Computed values

Crystal; Symmetry; System; Method; Remark; Result; experiment
NaLuS2; R-3m; -; DFT (r2SCAN); -; "density 5.04 g/cm^3; formation energy ΔEcp relative to the most competing phases -175 meV per atom; crystal binding energy relative to isolated atoms 4.93 eV per atom"; -
Hg2TeO5; Pna21; -; hybrid DFT (HSE06); -; theoretical bandgap energy 1.9 eV; -
perovskite-type CdVO3; -; -; DFT (r2SCAN); the magnetic order is undecided; magnetic moment per atom 0.2 Bohr magnetons per atom; -
CaNi4P3; P4/mmm; -; r2SCAN+rVV10; -; "density 5.86 g/cm^3; formation energy ΔEcp relative to the most competing phases 26 meV per atom; crystal binding energy relative to isolated atoms 4.82 eV per atom; Fermi-level density of states 0.58 per eV per atom"; -
Ta4GaB; P4/nbm; -; DFT (r2SCAN); -; incompressibility 228 GPa; -
Mg2Pt2Ga; Immm, #71; (103) surface plane; DFT (r2SCAN); -; E_vac − EF 4.1 eV; -
Ti5TaC5; C2/m, #12; (010) surface plane; DFT (r2SCAN); -; r²SCAN ΔE_ads(F) -2.362 eV; -
Y17Zr6TiO36; P1, #1; -; r2SCANh; -; theoretical bandgap energy 1.4 eV; -
Cu2GeTe2S; Imm2, #44; (010) surface plane; r2SCAN+rVV10; -; surface energy per unit area 0.4 J m-2; -
W2NiB2; Immm, #71; (121) surface plane, ISPIN = 1; DFT (r2SCAN); -; surface energy per unit area 3.3 J m-2; -
BeCdSn2P4; I-4; (100) surface; the study of adsorption in HSE06+D4 (starting from r2SCAN's structures); -; "O* adsorption energy ΔE_ads (hybrid DFT, HSE06+D4) -0.94 eV; S* adsorption energy ΔE_ads (hybrid DFT, HSE06+D4) -0.99 eV; E_ads(O) − E_ads(S) (HSE06+D4) 0.043 eV"; -
ordered Sr0.25Ca0.75O; Pm-3m, #221; -; r2SCAN+rVV10; -; magnetic moment per atom 0.0 Bohr magnetons per atom; -
Bi2CdTiO6; R3, #146; -; hybrid DFT (HSE06); -; magnetic moment per atom 0.0 Bohr magnetons per atom; -
LiSn3; I4/mmm, #139; -; r2SCAN+rVV10; -; magnetic moment per atom 0.0 Bohr magnetons per atom; -
Sc3In2Te6; C2/m; -; r2SCAN+rVV10; -; volume per atom 31 A^3/atom; -
In36OsTe18Se17; P3m1, #156; -; r2SCAN+rVV10; -; magnetic moment per atom 0.0 Bohr magnetons per atom; -
BeGa2SiN4; I-42m, #121; -; DFT (r2SCAN); -; heat of formation -1.0 eV per atom; -
Mn2FeRh; F-43m, #216; -; the study of a magnetic slab (r2SCAN); -; surface moment enhancement Δm of the element with the largest magnetic moment 0.34 μB; -
K2(N3)Br; R-3m, #166; -; hybrid DFT (HSE06); -; volume per atom 27 A^3/atom; -
ordered ZnTe0.5Se0.5; R3m, #160; -; hybrid DFT (HSE06); -; theoretical bandgap energy 1.5 eV; ZnTe0.5Se0.5 (alloy, F-43m): band gap 2.3 eV
MgBe7Cd8Sn16P32; P-4, #81; (113) surface plane; DFT (r2SCAN); may be polar; surface energy per unit area 0.9 J m-2; -
Hf2CoCuSn2; I-42d, #122; (105) surface plane, ISPIN = 1; DFT (r2SCAN); -; surface energy per unit area 2.1 J m-2; -
MgPtO3; R-3, #148; -; DFT (r2SCAN); -; "modulus of rigidity 75 GPa; elastic modulus (E) 198 GPa"; -
Nd5Te7; C2/m, #12; -; r2SCAN+rVV10; 4f levels left out; theoretical bandgap energy 0.0 eV; -